With r2SCAN+rVV10//rev-vdW-DF2, we obtain for the reaction Al(CH2CHCH2)I* → Al(CH2CHCH2)* + I* on Al-terminated NiAl(100) (remark: this method puts whole depositions too far uphill) a Δ$_{r}$E for separately adsorbed species of -0.50 eV.
With PBEsol on r2SCAN geometries, we obtain for solute Be atoms in titanium nitride [Fm$\bar{3}$m] (chemical-potential range limited by precipitation of the pure elements or by vacancies forming spontaneously, without other compounds as competing phases) (remark: not checked against measurements) an activation energy for interstitial diffusion at equilibrium under Ti-rich conditions, referenced to the most stable site of 4.11 eV and an activation energy for interstitial diffusion at equilibrium under N-rich conditions, referenced to the most stable site of 6.65 eV.
With scalar-relativistic r2SCAN, we obtain for a neutral Os atom interacting with a neutral Ir atom in vacuum (spin treatment: unrestricted, state: lowest found) a N$_{α}$ − N$_{β}$ at R = 1 Å of 5, a N$_{α}$ − N$_{β}$ at R = 1.1 Å of 3, a N$_{α}$ − N$_{β}$ at R = 1.2 Å of 3, a N$_{α}$ − N$_{β}$ at R = 1.3 Å of 1, a N$_{α}$ − N$_{β}$ at R = 1.4 Å of 1 and a N$_{α}$ − N$_{β}$ at R = 1.5 Å of 1.
Calculations on the complex formed by Hf-site Sn and O-site S in baddeleyite-type hafnia (charge +1, spin 1/2, on the O site with 3 Hf at a mean 2.08 Å, about C1 symmetry, nucleus: Hf with 6 O at 2.06 to 2.18 Å and 1 S at 2.48 Å, 2.48 Å from the atom with the most spin) with DD-PBE0 on HSE06 geometries (remark: this charge is never the stable one; the isotropic part lacks core polarization) yield an isotropic hyperfine coupling constant of ¹⁷⁷Hf of -9.94 MHz and a ¹⁷⁷Hf anisotropic hyperfine parameter b (A∥ = a + 2b) of -0.62 MHz.
With PBEsol on HSE06 geometries, we obtain for Ti-site Re in tetragonal STO (charge 0, spin 3/2, about C4h symmetry, nucleus: Ti with 6 O at 1.93 to 1.96 Å, 3.92 Å from the atom with the most spin, mean of 6 alike) (remark: hardly checked against measurements for such a metal; some of the distortion may be the host's own; the orbital term is left out, and may be large) an A$_{dip}$(⁴⁷Ti) (A∥ = A$_{iso}$ + 2A_dip) of -0.21 MHz.
With DFT-HSE06, we obtain for Mg on Ga's site next to Zn on Ga's site in beta-Ga2O3 [C2/m] (charge -1, spin 1/2, on the Ga site with 4 O at a mean 1.84 Å and the Ga site with 6 O at a mean 2.00 Å, about C1 symmetry) a total spin population on the Ga atoms of -0.01 electrons, a total spin population on the Mg atoms of 0.00 electrons, a total spin population on the O atoms of 1.01 electrons and a total spin population on the Zn atoms of 0.01 electrons.
Calculations on the reaction SiH$_{3}$N(CH$_{3}$)$_{2}$* → SiH$_{2}$N(CH$_{3}$)$_{2}$* + H* on Ni-terminated δ-Ni$_{2}$Si(100) (axes b < a < c) precovered with 3.8 N(CH$_{3}$)$_{2}$ per nm² (lateral cell area: 1.05 nm²) with harmonic transition-state theory on rev-vdW-DF2 (remark: this method missed its lab check on clean surfaces' barriers; the surface itself rearranges; the layer rearranges into a higher form than its reference, and a lower one may exist; may be too fast, as any rise to the separated fragments isn't counted) yield a log10 k$_{f}$(200 °C) in s⁻¹ of 12.2, a log10 k$_{f}$(300 °C) in s⁻¹ of 12.4, a log10 k$_{f}$(400 °C) in s⁻¹ of 12.5 and a log10(reaction probability per collision from the gas) at 300 °C, site blocking by the layer ignored of 0.0.
Calculations on an O atom (bonded to 1 In and 3 Zn; 3.92 Å from the defect) at an O vacancy (charge +2; the missing O was bonded to 2 In and 2 Zn; nearest metals Zn at 2.2 Å, Zn at 2.7 Å, In at 2.8 Å, In at 3.0 Å and Zn at 3.1 Å) in amorphous In-Zn-O with In:Zn = 1:2 with HSE06 on r2SCAN geometries (remark: such values missed their lab check; a learned potential made the glass) yield a C_Q (e²qQ/h) of ¹⁷O of -2.87 MHz.
Calculations on aqueous [TiCl3(OH)2(H2O)]²⁻ (distorted octahedral, doublet) with B3LYP-D4/C-PCM with no outer waters yield a highest harmonic vibrational frequency of 3811 cm⁻¹.
Calculations on diffusion of the pair of substitutional Ta and a vacancy on Si sites in bulk C11b MoSi2 with DFT-r2SCAN (remark: not checked against measurements) yield a migration energy barrier of 1.23 eV.
Calculations on a surface Zr atom (bonded to 6 O, and to N of the adsorbate; 0.9 Å below the adsorbate-free surface's top heavy atom; one of 2 alike) beside intact adsorbed SiH(NMe2)3 on clean monoclinic ZrO$_{2}$($\bar{1}$11) surface (coverage 0.75 × 10¹⁴ cm⁻²) with r2SCAN ΔSCF on r2SCAN+rVV10 geometries (remark: its lab check passed, but had no case like this; its calibration, in a metal, may not carry over; less sure, as electrons probably drifted into a level that the hole pulls down; less sure for a transition metal in a compound) yield a binding energy E$_{b}$ of the zirconium 3d5/2 level with respect to the vacuum level of the surface without adsorbates (calibrated to one measured line) of 186.47 eV.
With DFT-HSE06, we obtain for Hf on Si's site near the interface of monoclinic HfO2(001) on amorphous SiO2 (2.6 Å from interface 2 in a-SiO$_{2}$, coordinated by 4 O) (remark: one site in one model) a net spin magnetic moment in charge state 0 of 0.00 μ_B, a Hf–O bond length, the shortest bond of the Hf atom, in charge state 0 of 1.882 Å and an intrinsic atomic orbital (IAO) partial charge of Hf in charge state 0 of 1.68 e.
With HISS, we obtain for C on Si's site near the interface of nitrided SiO2 on the polar faces of 4H-SiC (in amorphous SiO$_{2}$, 1.9 Å from interface 2 (nitrided SiO$_{2}$ on C-face 4H-SiC(000$\bar{1}$)), site bonded to 4 O) (remark: one site in one model; the same calculation in HSE06 missed its lab check) a disproportionation energy U_eff for 2 D^q → D^(q+1) + D^(q−1), q = +1 of 0.66 eV.
With G0W0@ωB97X-D3(BJ)//ωB97X-D3(BJ), we obtain for gaseous PtOBr (name: bromooxoplatinum) (remark: not checked against measurements; a ground state's spin is unsure; spin-contaminated) an ionization energy of occupied level 7, counted from the highest, degenerate levels grouped of 11.5 eV, an ionization energy of occupied level 8, counted from the highest, degenerate levels grouped of 12.1 eV, an ionization energy of occupied level 9, counted from the highest, degenerate levels grouped of 12.2 eV, an ionization energy of occupied level 10, counted from the highest, degenerate levels grouped of 12.7 eV, an ionization energy of occupied level 11, counted from the highest, degenerate levels grouped of 13.1 eV and an ionization energy of occupied level 12, counted from the highest, degenerate levels grouped of 13.8 eV.
Calculations on a Cl atom (in Cl3W; bonded to W) of the adsorbed product of the step WCl4* → WCl3* + Cl* (earlier: WCl5 dissociates at its bond to Cl) on bare Ir(111) (coverage 0.98 per nm²) with RPBE ΔSCF on r2SCAN+rVV10 geometries (remark: its lab check passed, but had no case like this; the product may have lower forms; a charge-transfer final state, so the main line may lie higher) yield a BE(Cl 2p3/2) relative to the Fermi edge with single-line experimental calibration of 197.83 eV.
With r2SCAN-D4//ωB97X-D3(BJ), we obtain for the gas-phase dissociative electron attachment e⁻ + Co(CO)2(NO)(py) → Co(CO)2(py)⁻ + NO (py: pyridine) (remark: not checked against measurements; a ground state's spin is unsure) a thermodynamic threshold energy at 0 K of 1.32 eV.
With DFT-PBEsol, we obtain for the band of the bend of OH bonded to Si (mixed with the Si-O stretch of OH bonded to Si; the lower in wavenumber of 2 such; 2 modes per cell) at the reacting site after the step Hf-O-H* + AlMe3 → Hf-O-AlMe2* + CH4 (earlier: HfCl4 binds at O-H and loses Cl as HCl, then H2O replaces the grafted group's Cl with OH, releasing HCl (three times)) on OH-terminated α-cristobalite SiO$_{2}$(101) with 4.9 single Si-OH groups per nm² (A$_{cell}$ = 1.6 nm²) (remark: not checked against measurements; the product may have lower forms) a surface-normal component of the infrared intensity per cell of 70 km/mol.
Calculations on one H2 molecule in In$_{2}$O$_{3}$ in the amorphous state (lowest-energy site in one cell, centered 2.22 Å from the nearest atom of the pristine glass, shortest contact H–O 2.10 Å) with r2SCAN on r2SCAN+rVV10 geometries (remark: not checked against measurements; a learned potential made the glass; for the intact gas, which may also react with the glass) yield an E$_{sol}$ (vs. free gas, < 0 if bound) of 0.68 eV.
With DFT-r2SCAN, we obtain for an O atom (bonded to 2 Ga and 1 Zn; 2.70 Å from the defect) at interstitial H (charge -1; as a hydroxyl; nearest metals Ga at 2.4 Å, Zn at 2.6 Å, Zn at 2.7 Å, Zn at 3.1 Å and Ga at 3.2 Å) in amorphous Ga-Zn-O with Ga:Zn = 2:1 (remark: such values missed their lab check; a learned potential made the glass; metals trap two of the electrons; the sign means little, as η is near 1) a C_Q (e²qQ/h) of ¹⁷O of 5.44 MHz and an electric field gradient asymmetry parameter of 0.96.
With r2SCAN+rVV10, we obtain for W(CO)$_{6}$ adsorbate on the clean (111) surface of aluminum (molecular adsorption, coverage 0.91 nm⁻²) (remark: at best metastable, as a reacted form is lower in r2SCAN+rVV10) a ΔΦ$_{ads}$ of -0.11 eV.
Calculations on the band of the antisymmetric Ru-C stretch of CH2 bonded to three Ru (the lower in wavenumber of 2 such; one mode per cell) at the reacting site after the step Me* → CH2* + H* (earlier: Me is adsorbed alone) on pristine Ru(0001) slab (A$_{cell}$ = 1.0 nm²) with DFT-PBEsol (remark: such values missed their lab check in r2SCAN+rVV10; the product may have lower forms) yield an ω$_{harm}$ of 360 cm⁻¹.
Calculations on N-on-O substitutional defect near the amorphous SiO$_{2}$/amorphous InGaZnO$_{4}$ heterointerface (6.3 angstroms inside the InGaZnO$_{4}$ (amorphous) from interface 2) with DFT-HSE06 (remark: one site in one model; a metastable level; the glass itself may hold the carrier; includes a wider rearrangement of the stack; an unsure charge correction; its depth differs with its charge; this method missed its lab check) yield a Fermi level above the amorphous InGaZnO$_{4}$ VBM at which charge states +5 and +4 have equal formation energy of 1.83 eV and a Fermi level above the amorphous InGaZnO$_{4}$ VBM at which charge states +4 and +3 have equal formation energy of 1.82 eV.
With DFT (LDA), we obtain for the SnS-type PbGeSSe monolayer with an upper Ge–S sublayer and a lower Pb–Se sublayer (relaxed from a polar start) (remark: not checked against measurements) a lattice constant along the armchair direction of 4.358 Å, an a$_{zigzag}$ of 3.952 Å, a thickness measured from the bottom atomic plane to the top atomic plane of 2.72 Å, a cation off-centering along the armchair direction of 0.369 Å, a 2D in-plane polarisation of 292 pC/m and an electrostatic potential step ΔV (upper minus lower vacuum) of -1.011 V.
Calculations on a C atom (bonded to 3 H and C) of intact adsorbed HNEtMe on pristine α-Al$_{2}$O$_{3}$(0001) (coverage 0.73 × 10¹⁴ cm⁻²) with r2SCAN on r2SCAN+rVV10 geometries yield an initial-state Bader charge of C (no core hole) of -0.02 e, a QTAIM charge of C in the presence of the core hole, including the hole's charge of -1.13 e and an extra electrons in the adsorbate's Bader volumes with the core hole relative to the ground state (overestimate of charge transfer) of 0.07.